Calculated properties

1. BiSiSe3 [R-3, #148], (0001) face, terminated by 3 Se over Si: r2SCAN+rVV10 calculated electronic band gap of the surface 1.04 eV
2. wurtzite indium antimonide [P63mc, #186], (10-10) face, terminated by InSb over InSb: r2SCAN+rVV10 calculated electronic band gap of the surface 0.13 eV
3. Cs3TbF6 [Fm-3m, #225], (110) face, terminated by 2 F over Cs3TbF2: r2SCAN (remark: 4f levels left out) calculated electronic band gap of the surface 6.18 eV
4. Sn5O2(PO4)2 [P-1, #2], (001) face, terminated by O over O and P: r2SCAN calculated electronic band gap of the surface 3.03 eV
5. Y2(CO3)2(C2O4)·2H2O [Cmcm, #63], (010) face, terminated by a half-occupied layer of O over C: r2SCAN+rVV10 calculated electronic band gap of the surface 3.56 eV
6. Al4GeO8 [C2/m, #12], (20-1) face, terminated by O over Al: r2SCAN calculated electronic band gap of the surface 3.85 eV
7. Na3Ca3InP4 [P63mc], (21-30) surface, ending in Na (out of NaCa) over Ca, Na (out of NaInP), P, P, NaCa, P, InP (out of NaInP), Ca (out of NaCa) and NaCa: r2SCAN calculated electronic band gap of the surface 1.30 eV
8. VS3 [P21/m, #11], (10-3) face, terminated by S (out of VS) over S, S, V (out of VS) and VS: r2SCAN+rVV10 calculated electronic band gap of the surface 0.11 eV